First-principles data

formula, space group, case, functional, remark, smallest-magnitude principal value of the ²⁹Si hyperfine tensor [MHz], ²⁹Si hyperfine parameter A2 (principal values ordered by magnitude) [MHz], largest-magnitude principal component of A(²⁹Si) [MHz]
silicon-I, -, "Zn_i defect, charge +1, spin 1/2, about Td symmetry, nucleus: Si with 4 Si at 2.35 to 2.36 Å, 4.72 Å from the atom with the most spin, mean of 4 alike", HSE06, probably depends on the cell's size; the isotropic part lacks core polarization, -14.2, -14.2, -14.9
4H-silicon carbide, -, "Ti_i defect, 4H polytype, charge +2, spin 1, about C3v symmetry, nucleus: Si with 4 C at 1.84 to 1.97 Å and 1 Ti at 2.52 Å, 2.52 Å from the atom with the most spin, mean of 3 alike", HSE06, the isotropic part lacks core polarization, 8.82, 9.03, 9.76
beta-Si3N4, P63/m, "P on Si's site next to a vacancy of N, charge +1, spin 1/2, on the N site with 3 Si at a mean 1.74 Å, about C1 symmetry, nucleus: Si with 3 N at 1.73 to 1.75 Å, 2.96 Å from the atom with the most spin", HSE06, this charge is never the stable one; the isotropic part lacks core polarization, -219, -222, -279
low quartz (silicon dioxide), -, "Cu_Si defect, charge -1, spin 1, about C2 symmetry, nucleus: Si with 4 O at 1.59 to 1.63 Å, 3.11 Å from the atom with the most spin, mean of 2 alike", HSE06, the isotropic part lacks core polarization, 0.13, -0.37, -3.87
zinc-blende Si0.5Ge0.5, -, "V_Si defect, an ordered alloy, charge -3, spin 1/2, about C2v symmetry, nucleus: Si with 4 Ge at 2.40 to 2.42 Å, 6.32 Å from the atom with the most spin, mean of 2 alike", HSE06, the isotropic part lacks core polarization, -9.18, -9.52, -15.9